First-principles data

Within r²SCAN, interstitial F at the asymmetric 52.2° grain boundary (3 -4 0)/(2 -11 10) (Σ75) in bcc Mo (site ranked 41 of 129 from the most stable by a learned potential, 0.67 solute atoms per nm²) (remark: not checked against measurements; it moved off that site as it relaxed) is found to have a ΔE_seg (reference: solute at its most stable site in bulk Mo, negative = favourable) of -2.49 eV.